Computed values

Calculations on tetragonal ScCoC₂ (scandium cobalt carbide) [#129] with r2SCAN yield a density of states within about 0.4 eV of the Fermi level of 0.211 states/eV per atom.
With r2SCAN, we obtain for the (100) surface plane of tetragonal CeCoGe₃ (cerium cobalt germanide) [#107] (10.6-Å-thick slab) a surface energy of 1.12 J/m².
Calculations on hexagonal Sc₅Si₃ (scandium silicide) [#193] with MS2 yield a density of states within about 0.4 eV of the Fermi level of 0.589 states/eV per atom.
With SevenNet-0 (machine-learned potential), we obtain for the (001) surface plane of orthorhombic SrMgAu intermetallic [#62] (4.5-Å-thick slab) a surface energy of 0.40 J/m².